Calculated properties

* hydroxylated α-Al2O3 substrate, (0001) face, bridging OH site density 15.3 nm⁻², reaction O-H* + (O)2Al(OiPr)* → (O)3Al* + iPrOH (later ligand exchange; following O-H* + AlMe2(OiPr) → O-AlMe(OiPr)* + CH4 and then O-H* + O-AlMe(OiPr)* → (O)2Al(OiPr)* + CH4; the grafted Al is bonded to two O and one OH of the surface), surface cell area 1.37 nm²: r2SCAN+rVV10 Bader charge of reacting H (TS) 0.61 e, Bader charge of reacting Al (TS) 2.57 e
* H-covered 4H-SiC(0001) with one adatom bound to each topmost Si, etch step (*C)SiF3 + HF(g) → *CH + SiF4(g) (HF breaking the last Si-C back bond; once the site has reacted with 2 HF), 0.98 nm² supercell: r2SCAN+rVV10 (remark: may include the relief of strain in an etched pit; on the hexagonally stacked one of this polytype's two terraces; other bonds change too) zero-point energy correction to the reaction energy from separated reactants to separated products 0.08 eV
* a rearranged form of amorphous SiO2 with free OH, after adsorbing 1.4 HF per nm², 1.45 nm² cell: r2SCAN+rVV10 (remark: a rebuilt layer, which a real surface needn't reach; one patch of a glass that a learned potential made) number of severed backbonds in the slab cell 6
* C (Fd-3m), Ca on C's site, neutral, 1e20 defects/cm³, 300 K, relaxation-time approximation: HSE06 (partly with r2SCAN force constants) + T-matrix and Boltzmann transport (remark: the same calculation in r2SCAN missed its lab check; rough, as its electronic state depends on the k-points) phonon frequency at 50% thermal conductivity accumulation 4.3 THz, cutoff phonon mean free path for 50% accumulation of κ_lat 2300 nm
* oxidation of the Si–H bond in SiH2(OH)-H by H2O2 in aqueous solution, microsolvated by 3 additional H2O, c(etchant) = 1 mol/L, oxidation in multiple steps: ωB97M-V/C-PCM//B3LYP-D4 (remark: this method missed its lab check; the change with temperature is unreliable) log10 of the reaction rate per bond in 1/s from the Eyring equation at 80 °C with 1 M etchant -5.4
* Al(CH3CH(CH2)CH3)3 adsorbed on Al/Cu-terminated η2-CuAl(001) (axes b < c < a): r2SCAN+rVV10//rev-vdW-DF2 (remark: the same calculation in rev-vdW-DF2 missed its lab check; a pose with a barely broken bond is lower; some starts fell apart, so it may be short-lived) adsorption energy ΔE_ads (exothermic negative) -1.70 eV, formation energy E_f with respect to solid aluminum and gaseous CH4 and H2 7.07 eV
* amorphous gallium zinc oxide with an atomic Ga:Zn ratio of 1:2, O atom (bonded to 1 Ga and 2 Zn; 1.56 Å from the defect) at interstitial H (charge +1; as a hydroxyl; nearest metals Zn at 2.3 Å, Zn at 2.5 Å, Ga at 2.6 Å, Zn at 2.8 Å and Zn at 2.9 Å): LAK on r2SCAN geometries (remark: such values missed their lab check; a learned potential made the glass) ¹⁷O NMR quadrupolar coupling parameter C_Q 3.11 MHz
* gaseous Si(nPr)(OMe)2, name: dimethoxo(propyl)silicon: binary-encounter-Bethe (BEB) theory on G0W0 levels//ωB97X-D3(BJ) (remark: not checked against measurements) Maxwellian-averaged ionization rate coefficient at an electron temperature of 2 eV 6e-16 m³/s, Maxwellian-averaged ionization rate coefficient at an electron temperature of 3 eV 4.4e-15 m³/s, Maxwellian-averaged ionization rate coefficient at an electron temperature of 5 eV 2.8e-14 m³/s, Maxwellian-averaged ionization rate coefficient at an electron temperature of 10 eV 1.5e-13 m³/s
* amorphous In-Ga-Zn oxide (In:Ga:Zn = 3:1:1), O atom (neighbours Zn at 1.84 Å (which has 3 O), Zn at 1.89 Å (4 O), In at 2.07 Å (5 O); 2.65 Å from the defect) at an O vacancy (charge 0; the missing O was bonded to 3 In and 1 Zn; nearest metals In at 1.8 Å, In at 2.1 Å, Zn at 2.4 Å, In at 2.4 Å and Ga at 2.9 Å), 1 eV broadening, energy scale calibrated to ZnO's measured peak: r2SCAN with half a core hole (remark: not checked against measurements; a learned potential made the glass) cross section at the 1st of 4 maxima in the O K-edge NEXAFS spectrum 1.13 Mb, oxygen K-edge photoabsorption cross section at peak 2 of 4 0.57 Mb, O K-edge NEXAFS cross section at the 3rd of 4 maxima 0.38 Mb, photoabsorption cross-section σ at O K-edge peak 4 of 4 0.62 Mb
* atomic Cl coadsorbed with a pre-existing CH3 adlayer (5.4 nm⁻²) on Si-terminated CoSi2(111), 1.12 nm² surface supercell: rev-vdW-DF2 (remark: this method missed its lab check on clean surfaces; the surface itself rearranges; the layer rearranges into a lower form than its reference) adsorption energy ΔE_ads (exothermic negative) -3.74 eV, ΔE_ads relative to the clean surface (positive = weaker adsorption) -0.52 eV
* 2H-MoSe2 (P63/mmc), interstitial C: r2SCAN+rVV10 distance between C and its nearest neighbor Se in the +1 charge state 1.81 Å
* 1T-HfS2 (#164), platinum dopant on a hafnium site, chemical potentials referenced to the elemental phases: HSE06 (remark: a hybrid suits this metal reservoir poorly; not checked against measurements) defect formation energy at mid-gap 4.61 eV, favored charge state for the Fermi level at the gap center 0.00 e, formation energy in the 0 charge state with the Fermi level at the valence band maximum 4.61 eV, formation energy in the -1 charge state with the Fermi level at the valence band maximum 6.36 eV
* amorphous mixed oxide of indium, gallium and zinc in the atomic proportions 1:3:2, In atom (neighbours O at 2.12, 2.14, 2.20, 2.20, 2.21 and 2.25 Å; nearest metal In at 3.19 Å; 5.07 Å from the defect) at an O vacancy with one H 4.2 Å away (charge 0; as H on metal; the missing O was bonded to 2 In and 1 Ga; the metals nearest to the vacant site are Ga at 1.9 Å, Zn at 1.9 Å, Zn at 2.3 Å, In at 3.1 Å and Ga at 3.8 Å): HSE06 on r2SCAN geometries (remark: a learned potential made the glass; this form is never the stable one in HSE06) integrated s spin density within the atom's PAW sphere 0.003 electrons, np↑ − np↓ within the atomic PAW sphere 0.002 electrons, on-site d spin population (PAW sphere) 0.001 electrons
* CCCC(CF)O* → CCCC(C)O* + F* on θ-CuAl2(101) (Al/Cu-terminated): harmonic transition-state theory on r2SCAN+rVV10//rev-vdW-DF2 (remark: the same calculation in rev-vdW-DF2 missed its lab check on barriers; a lower minimum than the products' lies just after the saddle; the barrier may be far too high, as the top wasn't joined to the reactant; no saddle, as the path falls straight to the products) log10 of the reverse rate constant in s⁻¹ at 300 °C, per site at unit coverages -10.6
* wurtzite GaN (P63mc), Al on Ga's site next to F on N's site, charge +1, spin 1/2, about Cs symmetry, nucleus: N with 4 Ga at 1.94 Å, 1.94 Å from the atom with the most spin: HSE06 (remark: this charge is never the stable one) Np↑ − Np↓ in the atom's PAW sphere 0.046 electrons
* Ni(PF3)4* dissociation to Ni(PF3)3* + PF3* on Si-precovered NiSi(111) (Ni/Si termination, 2.6 Si adatoms nm⁻²), 1.54 nm² surface supercell: harmonic transition-state theory on RPBE//rev-vdW-DF2 (remark: may be too fast, as any rise to the separated fragments isn't counted; the reactant is unbound in this method, so this means little) log10 of the rate constant of the forward reaction in s⁻¹ at 200 °C -1.0, log10 of the rate constant of the forward reaction in s⁻¹ at 300 °C 1.4, log10 of the rate constant of the forward reaction in s⁻¹ at 400 °C 3.2
* amorphous mixed oxide of indium, gallium and zinc in the atomic proportions 4:2:3, O atom (neighbours Ga at 1.82 Å (which has 4 O), Ga at 1.96 Å (5 O), In at 2.09 Å (5 O)), quenched sample no. 5, free of defects, convolved with a 1 eV broadening function, energies calibrated on the observed peak of ZnO: LAK with a full core hole on r2SCAN geometries (remark: not checked against measurements; a learned potential made the glass) cross section at the 1st of 2 maxima in the O K-edge NEXAFS spectrum 1.20 Mb, oxygen K-edge photoabsorption cross section at peak 2 of 2 0.71 Mb
* homogeneous gas-phase Ta((CH3)3CN)(N(CH3)2)3 + SiH4 reaction producing Ta((CH3)3CNH)(N(CH3)2)3(SiH3): ωB97X-D3(BJ) entropy of activation at 298 K and 1 bar (singlet pathway, from separated reactants) -142.4 J/(mol K), zero-point energy correction to the activation enthalpy from separated reactants (singlet pathway) 0.1 kJ mol⁻¹
* amorphous InGaZnO4 (cooled at 3 K/ps), O atom (neighbours Ga at 1.85 Å (which has 4 O), Ga at 1.90 Å (3 O), In at 2.16 Å (5 O); 2.93 Å from the defect) at an O vacancy (charge 0; the missing O was bonded to 1 In, 1 Ga and 1 Zn; nearest metals Ga at 1.6 Å, Zn at 1.6 Å, In at 1.9 Å, Ga at 3.5 Å and Ga at 3.6 Å), 1 eV broadening, energy scale calibrated to ZnO's measured peak: r2SCAN with half a core hole (remark: such values missed their lab check; a learned potential made the glass) O K-edge XANES onset energy at σ = 0.25 Mb 531.96 eV, centroid energy of the O K-edge absorption spectrum between 528 and 548 eV 539.12 eV, 1st peak energy in O K-XANES (of 3 peaks) 534.3 eV, position of the 2nd of 3 oxygen K-edge absorption peaks 539.0 eV, energy of the 3rd of 3 peaks in the O K-edge XAS spectrum 543.2 eV
* gas-phase dissociative ionization e⁻ + MnCp(C2H4)(CO)2 → MnCp(CO)2 + C2H4⁺ + 2 e⁻: r2SCAN-D4//ωB97X-D3(BJ) (remark: not checked against measurements; the double hybrid and the other functionals disagree; a ground state's spin is unsure) Eth (thermochemical, 0 K) 11.64 eV
* amorphous mixed oxide of indium, gallium and zinc in the atomic proportions 5:1:6, Zn atom (bonded to 4 O; 3.80 Å from the defect) at interstitial H (charge -1; as a hydroxyl; nearest metals Zn at 2.4 Å, In at 2.4 Å, Zn at 2.4 Å, In at 2.5 Å and Zn at 2.9 Å): r2SCAN (remark: such values missed their lab check; a learned potential made the glass; the structure isn't a minimum in HSE06; it may ionize in a larger cell; metals trap two of the electrons, and in HSE06 such forms are almost never as stable as charge +1) nuclear quadrupole coupling constant C_Q of ⁶⁷Zn -22.8 MHz, η (EFG) 0.60
* diffusion of the pair of substitutional Ta and a vacancy on Si sites in bulk fluorite NiSi2: r2SCAN (remark: not checked against measurements) Em 1.66 eV
* amorphous mixed oxide of indium, gallium and zinc in the atomic proportions 2:1:2, Ga atom (bonded to 4 O; 2.91 Å from the defect) at interstitial H (charge +1; as a hydroxyl; nearest metals Ga at 2.4 Å, Zn at 2.4 Å, Ga at 2.9 Å, Zn at 3.0 Å and In at 3.3 Å): r2SCAN (remark: such values missed their lab check; a learned potential made the glass) ⁷¹Ga C_Q 14.2 MHz, η (EFG) 0.39
* Mn substituting for Si at the coincidence interface of Si-terminated CoSi2(111) with Ru(0001), one solute atom per 0.86 nm², matched at 7:13 surface cells, rotated by 5.2°, Ru strained by 2% and 2%: RPBE (remark: the same calculation in r2SCAN missed its lab check; an idealized interface, with no sites tried inside the Ru; the conductor would break within itself first) Rice-Wang change in cleavage work per impurity atom (negative when embrittling), impurity left on the CoSi2 side of the cleaved interface -0.63 eV